Computed values

formula  space group  system  method  computed minimum direct band gap [eV]
In3GaSe3S  Cm  at 6 GPa  r2SCAN0  2.275
AlB4N5  R3m  ε_biax = -1% in the (0001) plane  LMBJ  5.350
Rb2AgAlBr6  Fm-3m  -  HSE06  2.418
Ga4GeO4  I-4  -  HSE06  2.112